monoclinic HfO2(001) hydroxylated to 7.6 bridged OH groups/nm², reacted hexafluoroacetylacetone (enol) (split into C5HF6O2 (on Hf) and H (on O)), 0.95 nm⁻² coverage
functional: r2SCAN on r2SCAN+rVV10 geometries
remark: other products may be lower
shift of the vacuum level by the adsorbate (relative to the adsorbate-free surface): 0.35 eV

transition state of the gas-phase protolysis MoO2(acac)2 + H2O2 → MoO2(acac)(OOH) + Hacac, singlet path; Hacac: acetylacetone (enol), acac: acetylacetonate
functional: ωB97X-D3(BJ)
H-O distance (forming bond): 1.24 Å
H-O Mayer bond order (forming bond): 0.48